Computed values

DFT (r2SCAN) run on Co2Cu5Ni (P2/m) finished: K0 = 180 GPa
hybrid DFT (HSE06) run on LaCuIn (P63/mmc) finished: K0 = 57 GPa
PET-MAD-S 1.6 (machine-learned potential) run on Sr3SeTe2 (P-3m1) finished: K0 = 38 GPa
PET-MAD-S 1.6 (machine-learned potential) run on Y2Sc3N5 (C2/m) finished: K0 = 163 GPa
DFT (LDA) run on Ti3W5 (Im-3m) finished: K0 = 246 GPa
DFT-PBEsol run on PdPtS2 (I4122) finished: K0 = 130 GPa
SevenNet-l3i5 (machine-learned potential) run on Na2Au2SnPbO4 (C2) (remark: doubtful: it relaxed to a cell whose proportions differ from the given one's by over 8%) finished: K0 = 60 GPa
PET-OMat-S (machine-learned potential) run on Ti4Ru3Cu (Pmmm) finished: K0 = 181 GPa
rVV10 run on Pb2CdO2I2 (C2/m) finished: K0 = 34 GPa
MACE-MPA-0 (machine-learned potential) run on Ni2CuAl5 (Pm) finished: K0 = 123 GPa
N12 run on InPS3Se (P1) finished: K0 = 16 GPa
PET-OMat-S (machine-learned potential) run on Cd2Zn2SeTe3 (P3m1) finished: K0 = 39 GPa
MACE-MPA-0 (machine-learned potential) run on Sr2HfSe4 (I4/mmm) finished: K0 = 53 GPa
DFT-PBEsol run on CaPtGe (P63/mmc) finished: K0 = 67 GPa
DFT-PBEsol run on Y2InN (P63/mmc) finished: K0 = 90 GPa
MACE-MPA-0 (machine-learned potential) run on Pb3Zn2S2Te3 (Cm) finished: K0 = 16 GPa